Calculated properties

Within LAK + defect scattering theory, the Al_i defect in Al1 Hf1 [#63] (remark: not checked against measurements; another form has nearly the same energy) is found to have a residual resistivity in the dilute limit (averaged over directions) of 22.8 μΩ cm per at.%. an m-ZrO2 (-111) slab in vacuum (P21/c, 5 cation layers) (Cl substituted for O at 2 Cl per O, 1 O replaced per 44 Å² on each face) was studied in r²SCAN+rVV10 (remark: not checked against measurements), where its surface stress along the cell's 6.76 Å edge (positive if tensile) equals 0.80 N/m, its surface stress perpendicular to the cell's 6.76 Å edge (positive if tensile) equals 1.52 N/m and its magnitude of the shear surface stress along the cell's 6.76 Å edge equals 0.04 N/m. The reaction Ru(tmm)(CO)3 → C7H5O3Ru* + H* (by C-H scission; Ru(tmm)(CO)3 = tricarbonyl(trimethylenemethane)ruthenium) at a full inhibitor layer of thiophene (bound by thiophene → C4H4S*; 2.5 per nm²), less one molecule per cell, on bare Ru(0001) (1.57 nm² cell, gas at 10 Pa) was studied in transition-state theory on optB88-vdW//r²SCAN+rVV10 (remark: not checked against measurements; from a constrained structure, not a true saddle; the rate leaves out the wait in a deeper state, so may be far too fast; the top may be a constrained point on the way into the layer; with estimated vibrations), where its Arrhenius activation energy of the reaction from the adsorbed state (250 °C) equals 0.42 eV, its log10 of the rate constant of the reaction from the adsorbed state in s⁻¹ (250 °C) equals 8.8, its log10 of the reverse rate constant in s⁻¹ (250 °C) equals 1.3 and its log10 of the reaction probability per collision (250 °C) equals -1.6. An O atom (bonded to 4 Zn; 3.39 Å from the defect) at an O vacancy holding one H (charge +1; as H on metal; the missing O was bonded to 2 In and 2 Zn; nearest metals Zn at 2.0 Å, In at 2.3 Å, Zn at 2.4 Å, In at 2.5 Å and Zn at 2.9 Å) in amorphous oxide with a metal composition of In:Ga:Zn = 5:1:6 was studied in DFT (r2SCAN) (remark: such values missed their lab check; a learned potential made the glass), where its quadrupole coupling C_Q of ¹⁷O equals 1.70 MHz and its field-gradient asymmetry η equals 0.29. CH2OH adsorbed on Mo(110) precovered with 2.3 (Cp) per nm² (1.75 nm² cell) was studied in optB88-vdW//rev-vdW-DF2 (remark: the same calculation in rev-vdW-DF2 missed its lab check on clean surfaces; the clean surface's cell may differ in width), where its change in adsorption energy from the clean surface (positive if weaker) equals 0.12 eV. *NH3 → *NH2 + *H over Ir(111) was studied in harmonic transition-state theory on RPBE//rev-vdW-DF2, where its log10 of the forward rate constant in s⁻¹ (200 °C) equals 0.0, its log10 of the forward rate constant in s⁻¹ (300 °C) equals 2.2, its log10 of the forward rate constant in s⁻¹ (400 °C) equals 3.8, its log10 of the backward rate constant in s⁻¹ (300 °C, per site at unit coverages) equals 5.9 and its log10 of the reaction probability per collision from the gas (300 °C) equals -7.7. Within LAK on r²SCAN geometries, an O atom (bonded to 3 In and 1 Zn at 2.00 to 2.38 Å) in amorphous oxide with a metal composition of In:Ga:Zn = 3:1:2 (quenched structure 3, no defects) (remark: such values missed their lab check; a learned potential made the glass) is found to have a quadrupole coupling C_Q of ¹⁷O of -2.58 MHz. The etch reaction NiCl2(s) + 2 Hhfac(g) → Ni(hfac)2(g) + 2 HCl(g) of bulk NiCl2 [R-3m] was studied in HSE06-D3(BJ)//r²SCAN+rVV10 (remark: only r2SCAN+rVV10 has a lab check's verdict; a structure isn't fully relaxed; another spin state is close in energy), where its overall reaction energy per atom removed equals 2.08 eV. Pca2₁ ZrO2 with an uncompensated oxygen-vacancy concentration of 3.12% of the O sublattice ((001) layer strained 0% along both in-plane axes, Zr32O62 cell, single ferroelectric domain, long axis labeled 1, polarized along axis 3 relative to the fluorite structure) was studied in DFT (LDA) (remark: not checked against measurements), where its piezoelectric constant e33 equals -2.17 C/m², its piezoelectric constant e31 equals -1.10 C/m², its piezoelectric constant e32 equals -1.66 C/m², its piezoelectric constant e15 equals -0.18 C/m² and its piezoelectric constant e24 equals 0.75 C/m². Within r²SCAN+rVV10, GeH4/Si(100)-(2×1)-Cl (one Cl bonded to each dimer atom) (non-dissociative adsorption, θ = 0.85 nm⁻²) (remark: not checked against measurements) is found to have an adsorption energy (negative if bound) of -0.14 eV. Intact adsorbed MoO2Cl2 on bare Co(0001) (coverage 1.19 per nm²) was studied in r²SCAN on r²SCAN+rVV10 geometries (remark: partly dissociated, with a bond stretched by over 18%; at best metastable, as a reacted form is lower), where its work function with the adsorbate equals 5.15 eV. Within PW6B95-D3(BJ)//ωB97X-D3(BJ), the gas-phase protolysis Pt(CH2CHCH2)2 + HCl → Pt(CH2CHCH2)Cl + CH3CHCH2 (remark: the same calculation in ωB97M-V missed its lab check on transition metals' reaction enthalpies) is found to have a reaction enthalpy at 298 K of -25.5 kJ/mol. The reaction O-AlCl2* + OH → O-AlCl(OH)* + Cl (ligand's substitution by a radical; following O-H* + AlCl3 → O-AlCl2* + HCl; the grafted Al is bonded to one O and one OH of the surface) on SiO2(101) (α-cristobalite, 4.9 single silanols/nm²) (A_cell = 1.63 nm²) was studied in HSE06-D3(BJ)//r²SCAN+rVV10 (remark: not checked against measurements), where its transition-state energy (relative to the separated reactants) equals -0.69 eV and its reverse barrier (from the adsorbed products) equals 0.21 eV. An In atom (bonded to 5 O; 4.00 Å from the defect) at an O vacancy holding one H (charge +1; as H on metal; the missing O was bonded to 3 Ga; nearest metals Ga at 1.8 Å, Ga at 2.0 Å, Ga at 2.1 Å, Ga at 2.8 Å and Ga at 3.4 Å) in amorphous oxide with a metal composition of In:Ga:Zn = 1:4:1 was studied in DFT (r2SCAN) (remark: such values missed their lab check, which had only other elements; a learned potential made the glass), where its quadrupole coupling C_Q of ¹¹⁵In equals -277 MHz and its field-gradient asymmetry η equals 0.71. Within transition-state theory on optB88-vdW//r²SCAN+rVV10, the reaction Mo(CO)5* + H2 → Mo(CO)5(H2) (which leaves the surface) on TiN(111), with a full layer of O in the places of the next N, and H on one O in three, carrying the product of Mo(CO)6 → Mo(CO)5* + CO (0.93 nm² surface unit cell, gas-phase pressure of 10 Pa) (remark: not checked against measurements; a structure isn't fully relaxed; the precursor's own reaction is doubtful) is found to have a Arrhenius activation energy of desorption of the gaseous product (250 °C) of 0.60 eV and a log10 of the rate constant of desorption of the gaseous product in s⁻¹ (250 °C) of 12.3. Within HSE06 ΔSCF on r²SCAN+rVV10 geometries, a Cl atom (in Cl3Ti; bonded to Ti; accepting an H bond from O; Cl-Ti 2.27 Å; one of 2 alike) of the adsorbed product of the step O-H* + TiCl4 → O-TiCl3* + HCl on hydroxylated α-Al2O3 (0001) facet with bridge-bonded OH at a surface concentration of 15.3/nm² (0.73 nm⁻² coverage) (remark: not checked against measurements; the product may have lower forms) is found to have a core-level Cl 2p3/2 binding-energy shift (relative to Cl bonded to Ti in gaseous TiCl4) of -3.42 eV.